compound & space group & case & theory & remark & d(Ge–Ge) (most elongated Ge–Ge bond, tensile strain ε = 12.5%) [Å] & d(Ge–Ge) (most elongated Ge–Ge bond, tensile strain ε = 15%) [Å] & d(Ge–Ge) (most elongated Ge–Ge bond, tensile strain ε = 17.5%) [Å] & d(Ge–Ge) (most elongated Ge–Ge bond, tensile strain ε = 20%) [Å] & d(Ge–Ge) (most elongated Ge–Ge bond, tensile strain ε = 22.5%) [Å] \\
\hline
Ge (germanium) & No. 227 & ordered alloy with O substituting for 1 of 16 Ge atoms, neutral Ge15O cell of symmetry Imm2, in tension along [111], other stresses relaxed & r²SCAN & the cell distorts with no load, and only one orientation of that was followed & 2.723 & 2.798 & 2.894 & 3.013 & 3.225 \\